First-principles data

| Crystal | Symmetry | Method | Log moment slope with log volume | Hydrostatic bulk modulus [GPa] |
|---|---|---|---|---|
| SrFeP (strontium iron phosphide) | P4/nmm | r2SCAN+rVV10 | 0.57 | 36.3 |
| FeCo2Ge2 | Pmma | r2SCAN | 2.11 | 164 |